First-principles data

Formula; System; Theory; Remark; Change in adsorption energy relative to the clean surface (positive = weaker binding) [eV]
SiH(CH3)3 adsorbed on Mo(110) precovered with 7.1 CH3 per nm²; 1.12 nm² cell; optB88-vdW//rev-vdW-DF2; "the same calculation in rev-vdW-DF2 missed its lab check on clean surfaces; an adsorbed state may be short-lived; it may split as it lands"; 0.04
CH2* on Rh(111) at an EtCp precoverage of 1.9 nm⁻²; simulation cell of 1.57 nm² in the surface plane; r²SCAN+rVV10//rev-vdW-DF2; "the same calculation in rev-vdW-DF2 missed its lab check on clean surfaces; the slab's lower magnetic state isn't used; the clean surface's cell may differ in width"; 0.25
N2H4 adsorbed on the MeCp-precovered Ru(0001) surface (1.9 MeCp/nm²); simulation cell of 1.59 nm² in the surface plane; RPBE//rev-vdW-DF2; "the same calculation in rev-vdW-DF2 missed its lab check on clean surfaces; the clean surface's cell may differ in width"; 0.44